Formula & Space group & Case & Method & Remark & Result \\
\hline
AgCo4Nb & F-43m & - & r2SCAN+SOC & - & density of states within about 0.2 eV of the Fermi level 1.084 states/eV per atom; largest spin moment on one atom 1.601 μB; largest orbital moment on one atom, in size 0.072 μB \\
S2Te4Zr3 & P3m1 & - & vdW-DF3-opt2 & - & energy of formation -1.17 eV per atom \\
As2BeIn2P2Sn & C2 & 3 GPa & HSE06 hybrid DFT & without LO-TO splitting & top optical phonon 572 cm⁻¹ \\
InS2Sc & R3m & - & SG4 & - & energy of formation -1.27 eV per atom \\